| Formula | Space group | System | Functional | Remark | Result |
|---|---|---|---|---|---|
| *Al(CH₃)₃Br → *Al(CH₃)₃ + *Br over Mo(110) | - | - | harmonic transition-state theory on RPBE//rev-vdW-DF2 | an adsorbate has partly split; a pose with a barely broken bond is lower; the path may rise further; only an estimate, as no saddle converged; further bonds break past the saddle | log10 of the forward rate coefficient in s⁻¹ at 200 °C 11.3; log10 of the forward rate coefficient in s⁻¹ at 300 °C 11.4; log10 of the forward rate coefficient in s⁻¹ at 400 °C 11.5 |
| Ni₂Al₃ | P-3m1 | Co incorporated on the Al sublattice (Co_Al), Al site, Wyckoff position 2d | RPBE | - | local magnetic moment of the Co defect atom, positive when parallel to the cell's total moment 1.60 Bohr magnetons |
| a-InZnO (In:Zn = 1:2) | - | O atom (bonded to 2 In and 2 Zn; 2.92 Å from the defect) at interstitial H (charge -1; as H on metal; nearest metals Zn at 1.6 Å, In at 1.9 Å, Zn at 2.7 Å, Zn at 2.8 Å and Zn at 2.8 Å) | r2SCAN | such values missed their lab check; a learned potential made the glass; the structure isn't a minimum in HSE06; usually not the lowest form at this charge | ¹⁷O QCC (C_Q) 1.76 MHz; asymmetry ηQ of the quadrupole coupling tensor 0.50 |
| O-site vacancy in 5:1 In:Zn amorphous oxide (cation atomic ratio) | - | N = 174 atoms, sample 7, EF − E_CBM = 0, with respect to ½O₂ | HISS | a learned potential made the glass; not checked against measurements; the highest saddle's energy is only estimated; corrected for the glass's own relaxation | ΔEf(min) + ΔEm(long-range) for charge state +2 2.79 eV |
| free-standing (101) slab of polar orthorhombic (Pca21) ZrO₂ with 8 cation layers | - | polar axis ∥ c, H₂O adsorbed on both sides (3 per side per 37 Å² cell), the positive side losing 1 H⁺ per cell to the negative side | r²SCAN+rVV10 | not checked against measurements | mean cation–anion bond length in cation layer 1 (numbered from the positively polarized face) 2.113 Å; mean cation–anion bond length in cation layer 2 (numbered from the positively polarized face) 2.177 Å; mean cation–anion bond length in cation layer 3 (numbered from the positively polarized face) 2.149 Å; mean cation–anion bond length in cation layer 4 (numbered from the positively polarized face) 2.150 Å; mean cation–anion bond length in cation layer 5 (numbered from the positively polarized face) 2.149 Å; mean cation–anion bond length in cation layer 6 (numbered from the positively polarized face) 2.149 Å |
| neutral Na atom interacting with a neutral Lu atom in vacuum | - | lowest electronic state found, unrestricted calculation | scalar-relativistic ωB97M-V | unlike r2SCAN's | net number of unpaired spins at a separation of 0.8 Å 2; net number of unpaired spins at a separation of 0.9 Å 2; net number of unpaired spins at a separation of 1 Å 2; net number of unpaired spins at a separation of 1.1 Å 2; net number of unpaired spins at a separation of 1.2 Å 2; net number of unpaired spins at a separation of 1.3 Å 2 |
| a free-standing (110) film of 4 cation layers cut from rutile (P42/mnm) TiO2 | - | at -2% biaxial strain, bare | r²SCAN+rVV10 | not checked against measurements | mean QTAIM charge of the cations in cation plane 1 from the surface (top and bottom averaged) 2.30 e; mean QTAIM charge of the cations in cation plane 2 from the surface (top and bottom averaged) 2.33 e |
| hydroxylated monoclinic HfO2(-111), with 2.3 terminal OH and 2.3 bridging OH per nm² | - | O atom (in C9H17HfN2O3; bonded to 2 O) of the adsorbed product of the step O-Hf(C5H5)(NMe2)2* + O3 → O-Hf(NMe2)2(C5H5O3)* (earlier: HfCp(NMe2)3 binds at O-H and loses NMe2 as HNMe2), coverage 0.76 per nm² | r²SCAN on r²SCAN+rVV10 geometries | the product may have lower forms | Bader charge on O in the ground state -0.05 e |